Computed values

Mo3SeS2Te3, free-standing 2D crystal
functional: DFT-PBEsol
energy of mixing from MoSTe and MoSeTe as such sheets: 6.610 meV/atom